Relaxed structures from a DFT study of the gas-phase abstraction Rh(MeCp)(chd) + OH → Rh(cyclo[C(CH2)CHCHCHCH])(chd) + H2O; chd: 1,3-cyclohexadiene

They can include metastable forms and fragments. Learned potentials proposed many of the starting structures.

The reactants' complex (12 C, 16 H, 1 O and 1 Rh atoms, doublet), relaxed in ωB97X-D3(BJ):
30
pbc="F F F"
Rh -0.175 0.141 0.18
C 1.951 1.687 -2.284
H 2.978 1.931 -1.973
H 1.905 0.615 -2.541
H 1.708 2.283 -3.177
C 0.978 1.949 -1.181
C -0.441 1.961 -1.304
H -0.992 1.875 -2.242
C -1.015 2.267 -0.026
H -2.071 2.441 0.177
C 0.041 2.304 0.917
H -0.048 2.516 1.983
C 1.261 2.036 0.21
H 2.258 2.024 0.653
C -0.986 -0.57 2.007
H -1.08 0.106 2.859
C -1.989 -0.627 0.996
H -2.874 0.014 1.045
C -1.63 -1.37 -0.166
H -2.269 -1.244 -1.047
C -0.91 -2.697 -0.056
H -0.413 -2.889 -1.015
H -1.656 -3.495 0.109
C 0.138 -2.662 1.071
H 1.125 -2.922 0.668
H -0.094 -3.396 1.864
C 0.214 -1.282 1.699
H 1.071 -1.098 2.355
O 1.077 -0.935 -1.104
H 1.939 -0.962 -0.675
